DFT results

Crystal & Space group & Case & Functional & E$_{form}$ [eV] \\
\hline
Ni$_{11}$YSi & C2/m, #12 & neutral Ni-site vacancy (next to 8 Ni and 2 Si), 26-atom host supercell, chemical potentials taken from the elemental phases & DFT (r2SCAN) & 1.32 \\